DFT results

formula & symmetry & case & theory & remark & linear-elastic shear modulus [GPa] \\
\hline
NbN & Fm-3m & sheared along [-1-12] on (111), cell otherwise free to relax & DFT-r2SCAN & in r2SCAN the structure is unstable, or nearly so, even before it's strained & 133 \\